Computed values

Task: estimate the rev-vdW-DF2 result for the band of the O-C stretch of CH3 bonded to O (the 2nd highest in wavenumber of 3 such; one mode per cell) at the reacting site before the step O-Hf(OMe)3* + H2S → O-Hf(OMe)2(SH)* + MeOH (earlier: Hf(OMe)4 monomer binds at O-H and loses OMe as MeOH) on OH-terminated α-cristobalite SiO2(101) with 4.9 single Si-OH groups per nm² (cell area 1.6 nm²) (remark: such values missed their lab check in r2SCAN+rVV10).
Answer: harmonic wavenumber 1075 cm-1